Computed values

When Rb3TeO3F3 (R3, #146) (cell parameters taken from Cs3TeO3F3) is calculated with r2SCAN+D4, the min. optical phonon freq. at Γ (imag. as negative) is 54.19 cm^-1, the ε∞ (isotropic average) is 2.264, the long-wavelength index of refraction (isotropic average) is 1.505 and the linear birefringence (e-ray index minus o-ray index) is -0.015.

When CdZn2S2Se (Imm2, #44) is calculated with DFT-r2SCAN, the min. optical phonon freq. at Γ (imag. as negative) is 54.05 cm^-1, the directionally averaged lattice thermal conductivity κL at 300 K is 8.877 W/mK and the direction-averaged lattice contribution to the thermal conductivity at 300 K with every element isotopically pure is 9.188 W/mK.

When Al4AsP3 (P3m1) is calculated with DFT-PBEsol, the cell volume per atom is 21.1 A^3/atom.

When SrGa2Ge2O8 (P-3, #147) is calculated with DFT-PBEsol, the formation enthalpy is -2.04 eV atom⁻¹.